First-principles data

Rh3In4 (Cmmm)
functional: OFR2
remark: doubtful: it includes the strain energy of another functional's geometry
E_f: -0.4 eV per atom

TiInSeS (#160)
functional: vdW-DF
remark: doubtful: it includes the strain energy of another functional's geometry
E_f: -1.0 eV per atom

SrNiGe3 (#107)
functional: r2SCAN+rVV10
E_f: -0.5 eV per atom

MgAs2O6 (#162)
functional: DFT (r2SCAN)
E_f: -1.8 eV per atom